Computed values

HSE06 gives a vacancy of Ga in zinc-blende GaAs (F-43m) (charge -2, spin 1/2, about C3v symmetry, nucleus: As with 3 Ga at 2.43 to 2.44 Å, 3.7 Å from the atom with the most spin, mean of 3 alike) (remark: sensitive to the k-mesh; the isotropic part lacks core polarization; in a test radical the isotropic part was over 25% off the all-electron value) a ⁷⁵As isotropic hyperfine coupling constant a<sub>iso</sub> of 67.8 MHz and an axial hyperfine interaction parameter b for ⁷⁵As (where A∥ = a + 2b) of 9.14 MHz.